{"compound": "Cs2SnCl3Br", "space_group": "I4mm, tetragonal", "method": "HSE06", "computed E_gap [eV]": 2.18}
{"compound": "La3AuS6 (110)", "space_group": "P-1, triclinic", "system": "10.7 Å thick layer", "method": "EV93", "computed E_gap [eV]": 0.95}
{"compound": "Cs2PdH2 (001)", "space_group": "Pnnm, orthorhombic", "system": "13.6 Å thick layer", "method": "HISS+SOC", "computed E_gap [eV]": 2.37}
{"compound": "Sc5SnTe5", "space_group": "C2/m", "system": "(100) surface, 6.1 Å film", "method": "HSE12s", "computed E_gap [eV]": 0.00}
{"compound": "CdZn3S3Te (010)", "space_group": "Cm, monoclinic", "system": "7.9 Å thick layer", "method": "HSE12s", "computed E_gap [eV]": 2.98}
{"compound": "InGaSTe", "space_group": "R3m, rhombohedral", "system": "2D sheet, 1 layer thick", "method": "HSE06+D3", "computed E_gap [eV]": 2.35}
{"compound": "LaZnSi", "space_group": "I4_1md, tetragonal", "method": "HISS", "computed E_gap [eV]": 0.00}
{"compound": "Sc4S", "space_group": "R-3m, rhombohedral", "method": "HSE06", "computed E_gap [eV]": 0.00}